Simulation summary

InSr₂SbO₆ [C2/m] was studied in r2SCAN (remark: doubtful), where its harmonic average of the effective mass of holes over crystal directions equals 1.766 m₀.
AlAuSe₂ [R3̄m] was studied in PBEsol, where its harmonic average of the effective mass of holes over crystal directions equals 0.486 m₀.
AuBa₂O₂F [R3̄m] was studied in PBEsol (remark: doubtful), where its harmonic average of the effective mass of holes over crystal directions equals 3.670 m₀.
Within r²SCAN+D3(BJ)-ATM, Sc₂MgSiO₆ [R3] (remark: doubtful) is found to have a harmonic average of the effective mass of holes over crystal directions of 2.062 m₀.
GaAl4P4N [P1] was studied in LMBJ, where its harmonic average of the effective mass of holes over crystal directions equals 0.547 m₀.
AlGaAsSb [P3m1] was studied in PBEsol (remark: doubtful: the gap is so narrow that the bands may be inverted), where its harmonic average of the effective mass of holes over crystal directions equals 0.126 m₀.
Na₅H₄F [R3̄m] was studied in PBEsol+D3(BJ), where its harmonic average of the effective mass of holes over crystal directions equals 2.115 m₀.
Within PBEsol, AlMg₂NaSe₄ [I4̄2m] (remark: doubtful) is found to have a harmonic average of the effective mass of holes over crystal directions of 0.529 m₀.
Al₃InAsSb₃ [Cm] was studied in WC, where its harmonic average of the effective mass of holes over crystal directions equals 0.134 m₀.
Sr2AsBr [R-3m] was studied in mBEEF, where its harmonic average of the effective mass of holes over crystal directions equals 0.852 m₀.
AlGaSe₂ [Pnma] was studied in PBEsol, where its harmonic average of the effective mass of holes over crystal directions equals 0.660 m₀, its G_VRH equals 21.75 GPa, its isotropic Young's modulus in the Voigt–Reuss–Hill (VRH) scheme equals 54.35 GPa, its Voigt-Reuss-Hill Poisson ratio ν_VRH equals 0.250 and its longitudinal sound velocity v_l (polycrystalline) equals 3.788 km s⁻¹.
Within PBEsol, BaCa₄Te₅ [I4/mmm] is found to have a harmonic average of the effective mass of holes over crystal directions of 0.315 m₀, a G_VRH of 22.55 GPa, an isotropic Young's modulus in the Voigt–Reuss–Hill (VRH) scheme of 56.46 GPa, a C11 of 65.63 GPa and a C12 of 34.93 GPa.
MgInAlSe2S2 [C2] was studied in r²SCAN+D4, where its harmonic average of the effective mass of holes over crystal directions equals 1.113 m₀, its Γ-point frequency of the computational cell's topmost phonon branch equals 445.6 1/cm and its mixing energy relative to MgInAlSe₄ and MgInAlS₄ in the I4̄ structure equals 2.403 meV atom⁻¹.
RhAlBr6 [C2] was studied in vdW-DF3-opt2 (remark: doubtful), where its harmonic average of the effective mass of holes over crystal directions equals 2.393 m₀.
Y₂In₃SbTe₆ [Cm] was studied in HSE06, where its harmonic average of the effective mass of holes over crystal directions equals 0.280 m₀ and its mixing energy relative to InYTe₂ and InSbTe₂ in the R3m structure equals 2.454 meV atom⁻¹.
Na₃Fr₂I₃Cl₂ [Cm] was studied in r2SCAN (remark: doubtful), where its harmonic average of the effective mass of holes over crystal directions equals 2.059 m₀.
TiSnSiGeO₇ [P1] was studied in PBEsol, where its harmonic average of the effective mass of holes over crystal directions equals 1.485 m₀, its G_VRH equals 57.04 GPa, its isotropic Young's modulus in the Voigt–Reuss–Hill (VRH) scheme equals 145.4 GPa, its Voigt-Reuss-Hill Poisson ratio ν_VRH equals 0.275 and its longitudinal sound velocity v_l (polycrystalline) equals 6.247 km s⁻¹.
Within r2SCAN, Au₂GeO₃ [Cc] (remark: doubtful) is found to have a harmonic average of the effective mass of holes over crystal directions of 2.362 m₀.
Within r2SCAN, CdZn₃Mg₂O₆ [P1] is found to have a harmonic average of the effective mass of holes over crystal directions of 0.904 m₀, a Γ-point frequency of the computational cell's topmost phonon branch of 567.5 1/cm and a mixing energy relative to MgZn₂O₃ and MgCd₂O₃ in the Cc structure of 11.29 meV atom⁻¹.
Within r2SCAN, SnCd₃Te₄ [I4̄2m] is found to have a harmonic average of the effective mass of holes over crystal directions of 0.631 m₀.
AuAgCs₄PAs [Cm] was studied in r²SCAN+D4, where its harmonic average of the effective mass of holes over crystal directions equals 1.071 m₀.
Within LDA, Sn₂LiNaBr₆ [R3] is found to have a harmonic average of the effective mass of holes over crystal directions of 1.145 m₀.
Within r²SCAN+D3(BJ), B₂BrI₅ [Pm] (remark: doubtful) is found to have a harmonic average of the effective mass of holes over crystal directions of 1.636 m₀.
Within PBEsol, AgYSe₂ [P4̄2₁m] is found to have a harmonic average of the effective mass of holes over crystal directions of 0.495 m₀, a G_VRH of 28.51 GPa, an isotropic Young's modulus in the Voigt–Reuss–Hill (VRH) scheme of 73.47 GPa, a C11 of 92.42 GPa and a C12 of 43.04 GPa.